First-principles data

Task: estimate the r2SCAN+rVV10//rev-vdW-DF2 result for O* + NH* → N* + OH* on Mo(321) (remark: not checked against measurements).
Answer: energy of reaction with all species adsorbed separately 0.54 eV

Task: estimate the harmonic transition-state theory on r2SCAN+rVV10//rev-vdW-DF2 result for SiCl2N(CH3)2* → SiClN(CH3)2* + Cl* on the Si-terminated TaSi2(10-12) surface (remark: the same calculation in rev-vdW-DF2 missed its lab check on barriers; the barrier may be far too high, as the path may not begin at the reactant's lowest pose).
Answer: base-10 logarithm of the forward reaction rate constant in s⁻¹ at 200 °C 5.2, base-10 logarithm of the forward reaction rate constant in s⁻¹ at 300 °C 6.6, base-10 logarithm of the forward reaction rate constant in s⁻¹ at 400 °C 7.6 and log10 of the reverse rate constant in s⁻¹ at 300 °C, per site at unit coverages 4.5